Relaxed structures from a DFT study of these cases:
- an O vacancy with added F near the interface of amorphous Al2O3 on amorphous SiO2
- an O vacancy near the interface of amorphous Al2O3 on amorphous SiO2

They can include metastable forms and reference structures, such as a clean host or a free molecule. Learned potentials proposed many of the starting structures, and made any amorphous part.

A periodic cell (Al52O147Si35, charge +2), relaxed in HSE06:
234
Lattice="11 0 0 0 11 0 0 0 24.3453" pbc="T T T"
Al 2.572 8.518 0.014
Al 5.223 1.069 0.129
O 4.418 8.73 0.14
Al 2.456 3.089 0.21
Al 6.155 3.974 0.224
Si 8.962 5.377 0.326
O 3.071 6.424 0.325
O 1.055 2.047 0.414
O 3.976 2.219 0.513
O 2.65 10.335 0.577
Al 1.161 0.278 0.767
Al 10.508 2.93 0.881
O 7.637 4.629 0.933
O 8.442 8.612 0.903
O 9.254 1.804 1.105
Al 10.045 7.814 1.331
O 5.204 0.294 1.725
O 9.502 6.174 1.675
O 2.071 8.137 1.69
Al 4.196 9.807 1.68
O 2.684 3.82 1.851
O 5.57 3.898 1.883
Al 2.513 6.456 2.045
Al 4.165 2.971 2.215
O 10.957 3.64 2.436
O 5.772 8.568 2.453
Al 7.479 9.161 2.476
O 0.849 10.979 2.506
Al 8.524 1.347 2.561
O 10.703 8.668 2.616
O 7.531 10.892 2.689
Al 7.081 4.2 2.912
O 1.199 5.678 2.913
Al 1.455 9.285 2.916
Al 10.289 5.219 2.982
O 7.131 2.325 3.169
O 3.238 9.903 3.177
Al 5.956 0.93 3.292
Al 1.553 3.879 3.27
O 3.688 6.694 3.448
O 8.687 4.512 3.621
Al 5.415 7.222 3.56
O 4.431 2.075 3.689
O 8.357 8.29 3.702
Al 0.418 0.976 3.9
O 9.694 1.429 3.874
O 6.206 5.582 3.856
O 1.678 2.192 3.979
O 10.17 6.311 4.349
Al 10.323 8.04 4.265
O 2.845 4.273 4.529
O 1.108 8.525 4.502
Al 3.848 10.373 4.737
O 5.534 10.859 4.669
Al 3.168 2.448 5.034
Al 3.058 5.939 5.002
O 5.998 7.819 5.197
Al 9.38 2.432 5.313
Al 9.086 5.228 5.333
O 10.756 3.502 5.356
Al 7.909 8.281 5.425
O 0.31 10.943 5.372
O 2.993 0.623 5.63
O 3.496 8.877 5.61
Al 6.232 5.86 5.658
O 7.954 10.088 5.804
O 9.784 8.567 5.886
O 8.251 3.633 5.971
O 7.885 6.478 5.974
Al 1.839 8.379 6.048
O 4.464 6.219 6.13
Al 6.468 10.886 6.237
O 1.971 6.647 6.319
Al 9.666 10.44 6.259
Al 1.576 0.186 6.579
O 9.496 1.257 6.593
O 3.448 3.051 6.723
Al 4.702 8.174 6.655
O 6.47 1.493 6.77
O 5.965 4.455 6.79
O 10.162 5.497 6.769
Al 10.893 3.945 7.026
Al 7.031 3.059 7.101
O 5.817 9.494 7.122
Al 4.324 4.505 7.439
O 1.625 9.568 7.375
O 1.201 1.485 7.671
O 1.439 4.235 7.728
Al 9.757 6.705 7.907
Al 1.804 5.91 8.05
O 9.993 10.482 8.041
Al 10.43 1.28 8.254
Al 2.416 2.801 8.263
O 10.019 3.07 8.326
O 3.946 8.617 8.344
O 3.515 5.76 8.47
O 8.732 8.025 8.501
O 0.387 6.894 8.603
O 7.268 3.295 8.897
O 8.631 5.617 8.859
Al 5.634 9.388 8.903
O 4.259 3.498 8.997
Al 2.455 9.337 8.98
Al 8.886 9.661 9.116
O 7.241 10.227 9.243
Al 8.895 3.936 9.379
Al 7.698 6.972 9.482
O 6.133 7.763 9.627
O 4.989 10.89 9.663
Al 5.796 3.553 9.883
O 1.881 2.68 9.95
O 2.405 10.798 9.957
O 10.794 0.973 10.092
O 1.711 5.406 10.207
Al 3.682 5.252 10.257
O 1.923 8.159 10.285
Al 6.606 0.471 10.438
Al 0.675 6.857 10.392
O 5.561 5.181 10.477
O 8.233 1.122 10.748
O 9.5 9.796 10.715
Al 1.53 1.166 10.795
O 9.739 4.059 10.896
Si 9.599 0.342 11.092
O 5.857 2.278 11.095
Al 3.981 10.744 11.115
O 7.728 6.701 11.194
O 3.98 6.8 11.192
O 10.261 7.194 11.248
Al 1.44 3.875 11.3
Al 5.824 6.864 11.292
Si 2.906 7.927 11.639
O 3.254 4.079 11.705
O 3.635 9.265 11.94
O 5.767 10.826 11.909
O 3.015 0.887 12.083
O 0.864 2.27 12.174
O 7.531 3.874 12.169
Si 9.004 6.998 12.21
Si 9.107 4.194 12.386
O 10.079 0.542 12.619
Si 6.382 2.856 12.579
O 0.833 4.862 12.632
O 1.879 7.269 12.682
O 5.982 7.668 12.847
O 9.18 5.645 13.067
O 8.552 8.177 13.2
Si 10.69 1.895 13.272
O 5.262 3.767 13.317
Si 3.658 3.956 13.299
O 9.648 3.091 13.396
Si 6.054 0.163 13.473
O 6.838 1.595 13.478
Si 1.577 5.909 13.57
Si 3.195 1.039 13.717
Si 7.049 8.339 13.839
O 3.054 2.626 14.008
O 3.021 5.257 14.036
O 6.842 9.942 14.118
O 4.624 0.448 14.157
O 2.132 0.179 14.563
O 0.052 1.604 14.804
O 0.637 6.395 14.77
O 7.04 7.672 15.308
Si 1.014 0.633 15.642
Si 10.989 6.503 16.229
O 0.25 10.385 16.28
O 9.778 5.46 16.495
O 10.412 7.984 16.539
O 1.688 1.468 16.834
Si 6.845 7.807 16.892
O 5.386 7.196 17.246
O 1.16 6.169 17.268
O 7.057 9.392 17.326
Si 10.694 9.337 17.366
O 8.176 1.167 17.674
O 7.805 6.753 17.662
Si 8.821 5.517 17.8
O 8.152 4.018 17.933
O 3.11 8.07 17.907
O 1.35 3.701 18.107
O 9.403 9.921 18.136
Si 7.926 10.558 18.101
Si 1.635 2.137 18.275
O 3.424 5.487 18.262
Si 4.201 6.928 18.271
Si 1.825 5.22 18.36
Si 7.994 2.54 18.591
O 0.732 9.032 18.567
O 3.054 1.992 19.038
Si 2.275 8.931 18.966
O 2.907 10.404 19.008
O 9.704 5.962 19.108
O 0.549 1.338 19.236
O 6.502 2.305 19.215
O 7.157 10.75 19.537
O 1.217 5.606 19.829
O 4.724 7.12 19.811
Si 3.249 0.663 19.933
O 9.034 2.564 19.872
Si 6.284 0.985 20.137
O 4.761 0.579 20.397
Si 10.712 5.848 20.356
O 2.454 8.219 20.414
Si 0.598 1.015 20.834
Si 3.803 7.589 21.052
O 2.164 0.721 21.175
Si 9.664 3.136 21.248
O 10.094 4.664 21.248
O 10.774 7.095 21.421
O 10.648 10.805 21.433
O 6.775 1.357 21.606
O 0.002 2.295 21.622
O 4.558 8.775 21.862
O 3.515 6.402 22.096
O 8.596 2.95 22.47
Si 7.675 1.695 22.847
Si 0.111 7.851 22.776
O 9.513 8.89 22.813
O 1.54 8.526 22.942
Si 9.94 10.578 22.874
O 8.556 0.356 23.134
O 6.802 8.629 23.168
Si 5.294 9.257 23.183
O 2.584 4.23 23.313
O 5.379 10.832 23.337
Si 3.603 5.472 23.414
O 5.118 4.941 23.632
O 8.382 6.528 23.627
Si 8.206 8.136 23.677
O 6.587 2.219 24.033
O 10.917 10.601 24.114
O 10.816 7.279 24.23
O 10.078 4.333 24.262

A periodic cell (Al52O147Si35, charge +1, net moment 1 μB), relaxed in HSE06:
234
Lattice="11 0 0 0 11 0 0 0 24.3453" pbc="T T T"
Si 7.245 7.428 0.009
Al 5.306 1.025 0.141
Al 2.537 3.057 0.185
O 4.294 8.768 0.163
Al 6.261 3.875 0.257
O 1.097 2.076 0.41
Si 9.018 5.243 0.364
O 4.068 2.192 0.498
O 3.338 6.152 0.507
O 2.633 10.465 0.63
Al 1.113 0.343 0.806
Al 10.563 2.9 0.911
O 8.199 8.427 1.001
O 7.762 4.427 1.062
Al 9.938 7.828 1.137
O 9.352 1.736 1.167
O 9.592 6.134 1.634
O 2.052 8.123 1.589
Al 4.205 9.794 1.721
O 5.229 0.271 1.756
O 2.703 3.693 1.868
O 5.611 3.861 1.901
Al 2.559 6.465 2.023
Al 4.212 2.917 2.209
O 10.982 3.636 2.467
O 5.721 8.597 2.516
O 10.629 8.613 2.496
Al 7.451 9.143 2.535
O 0.796 10.964 2.529
Al 8.553 1.312 2.591
O 7.547 10.87 2.741
Al 1.388 9.251 2.834
Al 7.132 4.167 2.917
O 1.274 5.658 2.939
Al 10.348 5.236 2.985
O 7.166 2.296 3.208
O 3.191 9.878 3.173
Al 5.979 0.909 3.318
Al 1.594 3.842 3.261
O 3.685 6.718 3.469
Al 5.409 7.194 3.57
O 4.456 2.045 3.709
O 8.725 4.513 3.651
O 8.335 8.286 3.769
Al 0.421 0.958 3.935
O 9.695 1.394 3.925
O 6.228 5.57 3.868
O 1.689 2.16 4.008
Al 10.251 8.048 4.186
O 10.187 6.316 4.354
O 1.044 8.532 4.429
O 2.869 4.24 4.537
Al 3.828 10.348 4.723
O 5.526 10.823 4.68
Al 3.185 2.426 5.041
Al 3.028 5.921 4.964
O 5.981 7.777 5.237
Al 9.378 2.413 5.341
Al 9.095 5.224 5.327
O 10.774 3.447 5.391
O 0.315 10.93 5.409
Al 7.912 8.266 5.487
O 3.458 8.854 5.598
O 3.009 0.6 5.651
Al 6.229 5.852 5.667
O 9.8 8.556 5.879
O 7.947 10.064 5.872
O 8.256 3.624 5.989
O 7.893 6.465 6.01
Al 1.774 8.381 5.98
O 4.429 6.168 6.126
Al 6.449 10.874 6.248
O 1.935 6.648 6.27
Al 9.675 10.42 6.277
Al 1.59 0.174 6.598
O 9.479 1.236 6.626
Al 4.663 8.159 6.65
O 3.454 3.036 6.735
O 6.456 1.487 6.772
O 5.967 4.456 6.812
O 10.173 5.474 6.766
Al 10.893 3.92 7.041
Al 7.025 3.052 7.102
O 5.778 9.485 7.117
Al 4.304 4.53 7.411
O 1.612 9.537 7.36
O 1.205 1.472 7.688
O 1.441 4.232 7.729
Al 9.748 6.692 7.884
Al 1.787 5.922 7.979
O 10.009 10.457 8.059
Al 10.431 1.261 8.262
Al 2.42 2.802 8.266
O 10.026 3.053 8.346
O 3.934 8.6 8.35
O 3.481 5.778 8.457
O 8.725 8.012 8.492
O 0.381 6.878 8.589
O 7.267 3.284 8.9
O 8.637 5.602 8.857
Al 5.622 9.375 8.892
O 4.237 3.535 9.003
Al 2.434 9.311 8.965
Al 8.879 9.647 9.114
O 7.233 10.217 9.225
Al 8.896 3.922 9.386
Al 7.696 6.953 9.474
O 6.136 7.755 9.617
O 4.984 10.891 9.638
Al 5.789 3.558 9.868
O 2.395 10.777 9.94
O 1.88 2.668 9.954
O 10.792 0.953 10.1
Al 3.666 5.238 10.234
O 1.703 5.382 10.236
O 1.907 8.142 10.278
Al 6.602 0.468 10.413
Al 0.672 6.829 10.375
O 5.563 5.183 10.464
O 8.23 1.114 10.731
O 9.477 9.782 10.72
Al 1.53 1.151 10.786
O 9.755 4.05 10.898
Si 9.59 0.329 11.093
O 5.856 2.278 11.076
Al 3.977 10.731 11.086
O 7.729 6.687 11.186
O 3.976 6.79 11.172
O 10.263 7.177 11.237
Al 1.446 3.86 11.314
Al 5.818 6.858 11.276
Si 2.901 7.913 11.622
O 3.267 4.063 11.699
O 3.632 9.254 11.914
O 5.765 10.82 11.882
O 3.029 0.889 12.048
O 0.865 2.245 12.178
O 7.546 3.862 12.151
Si 9.006 6.984 12.2
Si 9.12 4.182 12.386
O 10.059 0.532 12.622
Si 6.391 2.85 12.559
O 0.854 4.83 12.666
O 1.891 7.254 12.678
O 5.98 7.673 12.823
O 9.186 5.635 13.062
O 8.553 8.166 13.185
Si 10.69 1.876 13.278
O 5.28 3.761 13.306
Si 3.676 3.947 13.289
Si 6.057 0.158 13.445
O 9.654 3.078 13.399
O 6.845 1.586 13.452
Si 1.607 5.897 13.576
Si 3.2 1.031 13.683
Si 7.049 8.339 13.818
O 3.068 2.615 13.99
O 3.059 5.254 14.027
O 4.628 0.439 14.13
O 6.855 9.945 14.084
O 2.123 0.156 14.488
O 0.056 1.576 14.806
O 0.697 6.401 14.782
O 7.019 7.688 15.287
Si 1.04 0.594 15.613
Si 0.033 6.513 16.235
O 0.302 10.335 16.246
O 9.848 5.431 16.456
O 10.398 7.978 16.502
O 1.762 1.398 16.786
Si 6.894 7.839 16.88
O 1.208 6.267 17.297
O 5.439 7.28 17.296
Si 10.733 9.309 17.349
O 7.146 9.421 17.296
O 7.847 6.739 17.577
O 8.246 1.188 17.662
O 1.674 3.752 17.809
Si 8.88 5.526 17.757
O 8.22 4.027 17.93
O 3.251 8.285 17.983
O 9.478 9.948 18.123
Si 8.005 10.582 18.096
Si 1.832 2.204 18.159
Si 1.899 5.257 18.326
O 3.469 5.657 18.327
Si 4.27 7.076 18.352
O 0.759 8.955 18.534
Si 8.06 2.551 18.598
O 3.27 1.949 18.854
O 9.786 6.055 18.997
Si 2.26 8.938 19.068
O 0.728 1.641 19.233
O 6.566 2.306 19.213
O 2.702 10.444 19.349
O 7.251 10.762 19.533
O 1.168 5.354 19.778
O 9.082 2.564 19.885
O 4.808 7.21 19.892
Si 3.327 0.776 19.966
Si 6.361 0.982 20.134
O 4.845 0.524 20.331
Si 10.714 5.86 20.304
O 2.425 8.027 20.399
Si 0.781 1.421 20.852
Si 3.808 7.577 21.117
O 2.361 1.212 21.22
Si 9.641 3.266 21.242
O 9.816 4.837 21.172
O 10.968 7.069 21.315
O 10.889 0.214 21.434
O 6.787 1.359 21.62
O 0.126 2.708 21.57
O 4.394 8.891 21.876
O 3.675 6.41 22.21
O 9.896 9.091 22.38
O 8.608 2.972 22.467
Si 0.076 7.985 22.627
Si 10.122 10.635 22.748
Si 7.758 1.659 22.825
O 1.579 8.54 22.894
O 8.702 0.385 23.046
O 6.58 8.349 23.226
Si 5.212 9.218 23.197
O 2.75 4.169 23.278
O 5.471 10.768 23.376
Si 3.776 5.398 23.477
O 5.311 4.853 23.588
O 8.243 6.297 23.729
O 6.692 2.136 24.067
O 10.71 7.333 24.054
O 10.973 10.638 24.106
O 10.154 4.256 24.245
Al 2.463 8.792 24.32

A periodic cell (Al52O147Si35), relaxed in HSE06:
234
Lattice="11 0 0 0 11 0 0 0 24.3453" pbc="T T T"
Al 2.328 8.846 0.001
Al 2.51 2.865 0.119
Al 5.274 0.873 0.166
O 0.995 1.996 0.329
Al 6.203 3.772 0.29
O 3.199 6.061 0.316
O 4.151 8.759 0.324
Si 8.925 5.136 0.406
Si 6.946 7.156 0.442
O 4.079 2.086 0.516
O 2.379 10.501 0.51
Al 0.87 0.279 0.785
Al 10.505 2.845 0.859
O 7.755 4.204 1.122
O 9.375 1.613 1.19
Al 9.792 7.755 1.174
O 8.044 8.254 1.233
O 9.562 6.024 1.64
O 1.905 8.04 1.553
O 5.239 0.132 1.779
O 2.632 3.584 1.762
Al 2.446 6.362 1.842
O 5.537 3.887 1.937
Al 4.371 9.578 1.927
Al 4.157 2.885 2.202
O 10.943 3.564 2.41
O 10.527 8.509 2.54
O 0.658 10.867 2.532
Al 8.549 1.258 2.621
Al 5.499 6.67 2.602
O 5.698 8.527 2.68
Al 7.436 9.085 2.734
Al 1.293 9.178 2.805
O 7.545 10.821 2.809
Al 7.167 4.099 2.937
O 1.272 5.563 2.91
Al 10.353 5.164 2.976
O 3.756 6.479 3.093
O 7.138 2.251 3.163
Al 1.55 3.695 3.176
O 3.15 9.796 3.172
Al 5.965 0.872 3.306
O 4.435 1.952 3.66
O 8.774 4.398 3.671
O 6.344 5.598 3.786
O 1.664 2.018 3.931
Al 0.368 0.86 3.953
O 9.656 1.347 3.985
O 8.337 8.353 4.027
O 10.205 6.266 4.314
Al 10.197 7.993 4.271
O 2.835 4.077 4.374
O 0.986 8.563 4.457
Al 3.056 5.786 4.67
Al 3.844 10.308 4.708
O 5.554 10.785 4.673
Al 3.159 2.353 4.993
Al 9.138 5.183 5.315
Al 9.432 2.374 5.411
O 10.88 3.334 5.416
O 0.268 10.879 5.474
O 2.986 0.545 5.616
Al 6.199 5.944 5.647
O 3.551 8.82 5.626
Al 7.887 8.2 5.75
O 4.396 5.738 5.764
O 7.973 6.371 5.919
Al 1.861 8.339 5.929
O 8.388 3.639 6.047
O 1.992 6.595 6.052
O 6.098 7.738 6.078
O 9.83 8.338 6.13
O 7.986 10.026 6.074
Al 6.519 0.008 6.22
Al 9.7 10.419 6.425
Al 1.598 0.146 6.614
O 6.561 1.654 6.57
O 9.502 1.225 6.727
O 3.508 2.985 6.675
O 10.285 5.489 6.71
O 6.082 4.584 6.921
Al 4.737 8.507 6.872
Al 10.961 3.936 7.028
Al 7.096 3.168 7.108
Al 4.331 4.572 7.215
O 1.687 9.498 7.347
O 5.616 9.973 7.252
Al 9.828 6.916 7.603
O 1.268 1.461 7.709
O 1.529 4.245 7.681
Al 1.841 5.958 7.756
Al 2.509 2.83 8.246
O 10.115 10.474 8.167
Al 10.504 1.31 8.32
O 3.531 5.884 8.286
O 10.114 3.104 8.364
O 0.48 6.956 8.431
O 8.763 8.117 8.488
O 4.003 8.741 8.508
O 8.714 5.699 8.725
O 7.335 3.312 8.913
O 4.241 3.641 8.954
Al 2.436 9.368 9.007
Al 5.699 9.595 8.992
Al 8.923 9.708 9.204
Al 8.96 4.047 9.318
O 7.309 10.38 9.31
Al 7.75 6.997 9.391
O 6.225 7.906 9.601
O 5.043 0.101 9.71
Al 5.82 3.647 9.815
O 1.939 2.713 9.941
O 2.421 10.843 9.964
Al 3.711 5.33 10.089
O 10.826 1.024 10.158
O 1.771 5.434 10.18
Al 0.695 6.853 10.214
O 1.9 8.191 10.29
O 5.617 5.288 10.365
Al 6.655 0.633 10.502
Al 1.571 1.223 10.806
O 9.512 9.86 10.81
O 8.283 1.213 10.891
O 9.748 4.143 10.868
O 5.916 2.406 11.088
O 7.787 6.734 11.118
O 4.008 6.852 11.094
O 10.326 7.231 11.149
Al 4.013 10.813 11.108
Si 9.64 0.405 11.177
Al 5.862 6.955 11.198
Al 1.541 3.942 11.281
Si 2.936 7.958 11.602
O 3.337 4.132 11.681
O 3.694 9.296 11.856
O 5.793 10.918 11.93
O 3.058 0.936 12.088
Si 9.066 7.056 12.121
O 0.936 2.343 12.186
O 7.585 3.975 12.239
Si 9.169 4.272 12.371
Si 6.432 2.951 12.589
O 0.917 4.928 12.609
O 10.17 0.604 12.688
O 2.007 7.352 12.754
O 6.025 7.752 12.76
O 9.271 5.736 13.023
O 8.591 8.225 13.126
Si 10.774 1.981 13.298
O 5.313 3.849 13.333
Si 3.71 4.011 13.276
O 9.731 3.178 13.386
Si 6.093 0.234 13.487
O 6.856 1.677 13.492
Si 1.653 5.967 13.561
Si 3.239 1.087 13.719
Si 7.091 8.399 13.769
O 3.119 2.674 13.998
O 3.082 5.296 14.04
O 6.907 10.005 14.085
O 4.66 0.485 14.186
O 2.154 0.211 14.517
O 0.127 1.69 14.838
O 0.704 6.414 14.768
O 7.022 7.726 15.236
Si 1.05 0.632 15.626
Si 0.015 6.518 16.205
O 0.276 10.363 16.213
O 9.83 5.432 16.427
O 10.38 7.987 16.463
O 1.76 1.368 16.848
Si 6.87 7.839 16.831
O 1.174 6.271 17.287
O 5.404 7.305 17.253
Si 10.72 9.317 17.312
O 7.129 9.411 17.286
O 7.798 6.709 17.516
O 8.208 1.176 17.63
Si 8.848 5.513 17.721
O 1.711 3.758 17.79
O 8.199 4.007 17.912
O 3.246 8.352 17.995
O 9.466 9.952 18.094
Si 7.987 10.573 18.08
Si 1.827 2.218 18.192
Si 1.873 5.269 18.317
O 3.431 5.715 18.34
Si 4.254 7.126 18.341
O 0.736 8.932 18.498
Si 8.012 2.529 18.576
O 3.256 1.944 18.895
O 9.737 6.06 18.963
Si 2.218 8.934 19.089
O 6.508 2.275 19.169
O 0.712 1.695 19.273
O 2.573 10.45 19.427
O 7.247 10.76 19.527
O 1.099 5.312 19.749
O 9.015 2.508 19.876
O 4.808 7.261 19.875
Si 3.28 0.762 19.999
Si 6.302 0.953 20.103
O 4.803 0.42 20.264
Si 10.645 5.82 20.28
O 2.402 7.985 20.393
Si 0.755 1.444 20.892
O 9.705 4.799 21.106
Si 3.773 7.479 21.115
Si 9.558 3.23 21.235
O 2.341 1.244 21.258
O 10.92 6.987 21.322
O 10.882 0.222 21.463
O 6.631 1.382 21.601
O 0.051 2.714 21.59
O 3.635 6.174 22.036
O 4.314 8.703 22.036
O 9.842 9.06 22.213
O 8.51 2.928 22.444
Si 10.963 7.94 22.616
Si 10.017 10.577 22.687
Si 7.651 1.614 22.785
O 8.586 0.328 22.911
O 1.474 8.436 22.926
O 2.734 3.957 23.189
Si 3.711 5.228 23.361
Si 5.134 9.058 23.354
O 5.473 10.608 23.403
O 5.249 4.715 23.583
O 6.373 8.075 23.577
O 7.978 6.165 23.945
O 10.467 7.333 24.019
O 6.639 2.03 24.08
O 10.724 10.523 24.117
O 10.063 4.194 24.196

A periodic cell (Al52O147Si35, charge -1, net moment 1 μB), relaxed in HSE06:
234
Lattice="11 0 0 0 11 0 0 0 24.3453" pbc="T T T"
Al 5.357 0.993 0.123
Si 7.144 7.357 0.094
Al 2.367 8.371 0.056
Al 2.523 2.931 0.17
O 2.74 6.386 0.225
O 4.198 8.691 0.311
O 1.071 1.974 0.401
Si 8.908 5.207 0.386
O 4.097 2.171 0.505
O 2.358 10.268 0.613
Al 0.881 0.228 0.745
Al 5.891 5.343 0.789
Al 10.518 2.792 0.877
O 7.585 4.601 1.149
O 9.492 1.478 1.206
Al 9.84 7.772 1.21
O 8.094 8.279 1.208
O 9.658 6.041 1.606
Al 3.826 9.973 1.598
O 5.119 0.174 1.726
O 2.673 3.711 1.798
O 1.928 8.039 1.761
Al 2.372 6.352 2.005
O 5.469 4.135 2.097
Al 4.228 2.971 2.159
O 10.922 3.521 2.43
O 0.604 10.881 2.502
Al 8.494 1.221 2.552
O 10.513 8.539 2.595
Al 7.391 9.033 2.75
O 7.473 10.796 2.77
O 5.781 8.405 2.912
Al 1.247 9.219 2.883
Al 7.118 4.128 2.952
Al 10.323 5.144 2.982
O 1.171 5.52 2.963
Al 5.349 6.726 2.992
O 7.09 2.256 3.051
Al 5.921 0.847 3.231
Al 1.531 3.688 3.199
O 3.062 9.914 3.187
O 3.592 6.486 3.338
O 4.418 2.006 3.628
O 8.746 4.388 3.675
Al 0.302 0.901 3.91
O 1.657 1.997 3.905
O 9.568 1.338 3.973
O 6.348 5.591 4.02
O 8.358 8.379 4.065
O 10.139 6.271 4.321
Al 10.172 8 4.304
O 2.724 4.071 4.495
O 0.953 8.567 4.523
Al 3.849 10.311 4.683
O 5.535 10.846 4.68
Al 2.995 5.747 4.863
Al 3.153 2.345 4.987
Al 9.09 5.199 5.322
Al 9.378 2.369 5.398
O 10.857 3.277 5.424
O 0.231 10.913 5.452
O 2.988 0.548 5.621
O 3.538 8.829 5.625
Al 6.204 5.935 5.804
Al 7.865 8.226 5.768
O 4.38 5.713 5.898
Al 1.854 8.342 5.966
O 8.348 3.649 6.053
O 8.003 6.408 6.064
O 7.952 10.043 6.1
Al 6.486 0.036 6.217
O 1.966 6.609 6.17
O 6.088 7.733 6.16
O 9.811 8.361 6.167
Al 9.674 10.426 6.42
Al 1.575 0.16 6.578
O 6.539 1.665 6.637
O 9.46 1.232 6.736
O 3.516 2.958 6.716
O 10.271 5.465 6.711
Al 4.714 8.534 6.879
Al 10.95 3.917 7.016
O 6.088 4.595 7.072
Al 7.099 3.166 7.162
Al 4.323 4.542 7.307
O 5.589 9.998 7.263
O 1.669 9.523 7.354
Al 9.759 6.899 7.575
O 1.243 1.45 7.71
O 1.513 4.231 7.688
Al 1.803 5.942 7.864
Al 2.479 2.805 8.24
O 10.092 10.48 8.17
Al 10.477 1.307 8.312
O 10.105 3.103 8.376
O 3.502 5.859 8.372
O 0.41 6.947 8.464
O 8.736 8.111 8.516
O 3.982 8.745 8.518
O 8.688 5.69 8.759
O 7.351 3.286 8.971
O 4.241 3.62 9.008
Al 2.413 9.378 9.004
Al 5.688 9.596 8.997
Al 8.911 9.705 9.207
Al 8.964 4.046 9.339
O 7.297 10.375 9.333
Al 7.727 6.996 9.415
O 6.2 7.908 9.636
O 5.032 0.097 9.725
Al 5.825 3.647 9.843
O 1.912 2.721 9.939
O 2.402 10.844 9.972
Al 3.699 5.312 10.137
O 10.806 1.026 10.164
O 1.716 5.445 10.19
Al 0.644 6.872 10.231
O 1.876 8.194 10.294
O 5.605 5.281 10.418
Al 6.642 0.625 10.519
Al 1.552 1.23 10.797
O 9.507 9.857 10.816
O 8.265 1.202 10.929
O 9.745 4.15 10.895
O 5.901 2.395 11.113
O 7.767 6.742 11.147
O 3.985 6.851 11.127
Al 3.993 10.809 11.107
Si 9.63 0.4 11.188
Al 5.841 6.958 11.229
O 10.309 7.247 11.208
Al 1.497 3.948 11.277
Si 2.906 7.961 11.61
O 3.3 4.142 11.689
O 3.658 9.303 11.873
O 5.781 10.903 11.948
O 3.066 0.97 12.06
O 0.917 2.349 12.181
Si 9.038 7.063 12.156
O 7.565 3.969 12.258
Si 9.146 4.277 12.39
Si 6.412 2.943 12.607
O 0.893 4.922 12.627
O 10.167 0.603 12.699
O 1.976 7.353 12.763
O 6.002 7.739 12.803
O 9.237 5.736 13.053
O 8.565 8.235 13.158
Si 10.761 1.99 13.297
O 5.286 3.844 13.34
Si 3.684 4.013 13.281
O 9.707 3.176 13.397
Si 6.066 0.227 13.504
O 6.829 1.671 13.519
Si 1.631 5.966 13.569
Si 3.219 1.093 13.69
Si 7.068 8.393 13.809
O 3.09 2.675 13.998
O 3.064 5.3 14.046
O 6.866 9.997 14.124
O 4.627 0.487 14.188
O 2.105 0.193 14.418
O 0.135 1.732 14.836
O 0.686 6.4 14.782
O 7.036 7.716 15.276
Si 1.058 0.639 15.571
O 0.245 10.394 16.143
Si 0.005 6.532 16.22
O 10.37 8.007 16.427
O 9.831 5.448 16.484
O 1.865 1.343 16.75
Si 6.884 7.835 16.873
O 1.162 6.302 17.306
O 5.434 7.25 17.276
O 7.103 9.417 17.307
Si 10.706 9.352 17.252
O 8.171 1.191 17.589
O 7.844 6.748 17.587
O 1.701 3.755 17.651
Si 8.876 5.534 17.801
O 3.231 8.273 17.892
O 8.221 4.029 17.966
O 9.457 9.978 18.036
Si 1.889 2.226 18.079
Si 7.979 10.594 18.069
Si 1.87 5.234 18.265
O 3.435 5.648 18.265
Si 4.235 7.067 18.31
O 0.753 9.005 18.41
Si 8.039 2.525 18.583
O 3.318 2.013 18.806
O 9.773 6.069 19.047
Si 2.25 8.984 18.951
O 0.765 1.689 19.131
O 2.703 10.499 19.141
O 6.553 2.298 19.215
O 7.306 10.78 19.537
O 1.129 5.218 19.711
O 9.087 2.419 19.828
Si 3.355 0.774 19.854
O 4.711 7.206 19.859
Si 6.358 0.964 20.139
O 4.857 0.421 20.178
Si 10.703 5.715 20.337
O 2.37 8.128 20.314
Si 0.809 1.362 20.735
O 2.388 1.165 21.11
O 9.746 4.662 21.091
Si 3.673 7.523 21.082
O 10.934 0.094 21.167
Si 9.62 3.088 21.223
O 0.134 2.59 21.522
O 0.063 6.758 21.482
O 6.641 1.344 21.647
O 3.347 6.215 21.956
O 4.389 8.625 22
O 10.025 8.937 22.092
O 8.639 2.724 22.436
Si 10.136 10.492 22.464
O 8.666 0.121 22.642
Si 0.147 7.895 22.625
Si 7.744 1.428 22.812
O 1.667 8.407 22.829
O 2.473 4.091 23.277
Si 5.089 9.169 23.324
O 5.037 10.748 23.347
Si 3.375 5.414 23.364
O 6.569 8.52 23.453
O 4.875 5.04 23.783
O 8.354 6.395 23.756
O 10.902 10.619 23.849
O 6.943 1.593 24.189
O 10.773 7.55 24.155
O 9.943 4.114 24.256
